ωB97M-V/SMD//B3LYP-D4 gives the aqueous cleavage of the Si-H bond of Si-H at a corner of a ten-atom cage cut from silicon and capped with H, as on a (111) face (a cluster model of silicon) by F⁻ (3 further explicit waters, etchant at 1 mol/L, associative path) (remark: this method missed its lab check) a ΔE‡_elec(gas) contribution to ΔG‡ (25 °C) of 7.8 kJ mol⁻¹, a continuum solvation correction ΔΔG_solv to the free-energy barrier at 25 °C of 78.2 kJ mol⁻¹, a ΔZPE term of the free-energy barrier ΔG‡ at 25 °C of -7.9 kJ mol⁻¹, a thermal enthalpy term ΔH‡_therm of the Gibbs energy of activation at 25 °C of -1.7 kJ mol⁻¹ and a −TΔS‡ at 25 °C of 61.1 kJ mol⁻¹.
ωB97M-V/SMD//B3LYP-D4 predicts that the aqueous cleavage of the Si-C bond of Si(OH)2-CH2 in the ring Si(OH)2CH2(SiH2CH2)2 (a cluster model of SiC or SiCO) by F⁻ (3 further explicit waters, etchant at 1 mol/L, associative path) (remark: this method missed its lab check) has a ΔE‡_elec(gas) contribution to ΔG‡ (25 °C) of -41.9 kJ mol⁻¹, a continuum solvation correction ΔΔG_solv to the free-energy barrier at 25 °C of 120.1 kJ mol⁻¹, a ΔZPE term of the free-energy barrier ΔG‡ at 25 °C of 7.5 kJ mol⁻¹, a thermal enthalpy term ΔH‡_therm of the Gibbs energy of activation at 25 °C of -3.4 kJ mol⁻¹ and a −TΔS‡ at 25 °C of 62.9 kJ mol⁻¹.
ωB97M-V/SMD//B3LYP-D4 gives the aqueous-phase H3O⁺-promoted hydrolysis of the P–O linkage in PH(O)(OCH2CH3)-OCH2CH3 (3 further explicit waters, etchant at 1 mol/L, associative path) (remark: this method missed its lab check; a lower path may exist; probably too high, as the hydronium must stay beside the bond) a ΔE‡_elec(gas) contribution to ΔG‡ (25 °C) of 22.5 kJ mol⁻¹, a continuum solvation correction ΔΔG_solv to the free-energy barrier at 25 °C of 28.8 kJ mol⁻¹, a ΔZPE term of the free-energy barrier ΔG‡ at 25 °C of 9.9 kJ mol⁻¹, a thermal enthalpy term ΔH‡_therm of the Gibbs energy of activation at 25 °C of -0.5 kJ mol⁻¹ and a −TΔS‡ at 25 °C of 56.1 kJ mol⁻¹.
ωB97M-V/SMD//B3LYP-D4 gives the aqueous oxidation of the Si-Si bond of SiH2(OH)-Si(GeH3)3 (a cluster model of SiGe) by HO2⁻ (3 further explicit waters, etchant at 1 mol/L, multistep oxidation) (remark: this method missed its lab check) a ΔE‡_elec(gas) contribution to ΔG‡ (25 °C) of 3.8 kJ mol⁻¹, a continuum solvation correction ΔΔG_solv to the free-energy barrier at 25 °C of 20.2 kJ mol⁻¹, a ΔZPE term of the free-energy barrier ΔG‡ at 25 °C of 1.6 kJ mol⁻¹, a thermal enthalpy term ΔH‡_therm of the Gibbs energy of activation at 25 °C of -2.9 kJ mol⁻¹ and a −TΔS‡ at 25 °C of 5.8 kJ mol⁻¹.